Calculations on Sn$_{3}$Sr (R$\bar{3}$m, No. 166) with r2SCAN yield a Fermi-level density of states of 0.41 per eV per atom.

With r2SCAN, we obtain for Ni$_{2}$YB$_{2}$C (I4/mmm, No. 139) a Fermi-level density of states of 0.55 per eV per atom.

With r2SCAN, we obtain for Rh$_{5}$Sc$_{2}$Sb (Pbam, No. 55) a Fermi-level density of states of 0.53 per eV per atom.

Calculations on La3Cu2Ga (Cmmm) with r2SCAN yield a Fermi-level density of states of 0.85 per eV per atom.